Calculated properties

Crystal & Symmetry & System & Method & Lattice parameter a [Å] & Cell parameter along the c axis [Å] & Average distance from the impurity site to the 3 nearest atoms [Å] & Relative variation of the volume per atom [%] \\
\hline
EuAgAs & P63/mmc & Sn substituting for As, 25% Sn & DFT (PBE) & 4.601 & 8.084 & 2.657 & 3.820 \\